AuGaS2 (Ibam), (010) surface
functional: r2SCAN
ionization potential: 5.33 eV

W2OsN (P63/mmc, No. 194), (20-21) face
functional: r2SCAN
specific surface energy: 3.15 J/m^2

Cr12O17S (C2, No. 5)
functional: r2SCAN+U
heat of formation: -2.23 eV atom⁻¹

Bi2GeSe4 (Cm)
functional: HSE06
calculated min. direct gap: 0.94 eV

Ca5Co2Sc2O12 (C2)
functional: r2SCAN+U
remark: the magnetic order is undecided
magnetic moment per atom: 0.00 Bohr magnetons per atom

Hg2SiSe4 (I-4)
functional: r2SCAN+rVV10
heat of formation: -0.37 eV atom⁻¹

ordered Hf0.5Ti0.5O2 (I41/a, No. 88)
functional: r2SCAN
high-frequency dielectric constant: 5.32
min. optical phonon freq. (Γ point): 130 cm-1
highest zone-centre phonon wavenumber with the longitudinal-optical (LO) correction: 839 cm-1
average frequency ω_avg of the polar lattice vibrations: 175 cm-1

ReTcB4 (Pmma)
functional: r2SCAN
bulk modulus: 338 GPa

Na2PdSn (F-43m)
functional: r2SCAN+rVV10, for the best-conducting or the mean polarisation
remark: above a zero of ε1 at 2.43 eV that is too damped to count
energy of the first plasmon for the polarisation of highest conductivity or averaged over polarisations: 11.38 eV

Ni2Be3Si (P3m1, No. 156)
functional: r2SCAN
magnetic moment per atom: 0.00 Bohr magnetons per atom

Ti2GeN (P63/mmc), (10-10) surface
functional: r2SCAN
specific surface energy: 1.47 J/m^2

Be2InGa3Sn2As8 (P-4, No. 81), donors: 5, acceptors: 5, bias: 0.3
functional: HSE06 with spin-orbit coupling, on the junction's k-mesh
calculated SOC-included band gap of the junction's host crystal: 1.23 eV